First-principles data

Th4Ge3Bi (space group Pmmm), (001) facet / RPBE / adsorption energy of whole NH3 in RPBE: -0.76 eV
Ni5AlSi (space group P4/mmm), (312) facet / DFT-r2SCAN / surface energy: 2.21 J/m²
CsV6Sb6 (space group C2/m) / r2SCAN+rVV10 / magnetic moment: 0.01 μB per atom
Zr24O7N20 (space group P-31m) / DFT-r2SCAN / magnetic moment: 0.00 μB per atom
Pt2Ti5N4 (space group P-3m1) / DFT (LDA) / shear modulus: 118 GPa / Young's modulus: 309 GPa
KSc4ZrOsIr3Au2 (space group P4mm) / DFT-PBEsol / density: 11.10 g/cm³ / energy above competing phases: 76 meV/atom / states at Fermi level: 0.34 per eV per atom
Cs2SiP2 (space group Ibam) / DFT-HSE06 / formation energy: -0.55 eV per atom
Ba4Hf2Nb4O13 (space group I4/mmm) / DFT-r2SCAN / bulk modulus: 162 GPa
RbZnP (space group P63/mmc) / DFT-HSE06 / calculated least direct gap: 1.50 eV / calculated band gap with spin-orbit coupling: 1.48 eV
Ca4Bi2O (space group Pnma), elements: metals / DFT-r2SCAN (remark: another defect is cheaper) / energy of the cheapest swap of two unlike atoms: 7.58 eV
ordered BeSe0.75S0.25 (space group Pmn2_1) / DFT-r2SCAN / volume: 16.5 Å³ per atom
Cu3HfS4 (space group Amm2) / DFT-r2SCAN / density: 5.77 g/cm³ / energy above competing phases: 43 meV/atom / cohesive energy: 4.54 eV/atom / states at Fermi level: 0.50 per eV per atom